Na2Sn4O9 (P-3c1)
functional: HSE06
theoretical minimum vertical gap between the valence and conduction bands: 3.51 eV
theoretical E_gap with SO coupling: 3.47 eV
theoretical density: 5.98 g/cm3
decomposition energy ΔE_d (compound minus competing phases): 63 meV/atom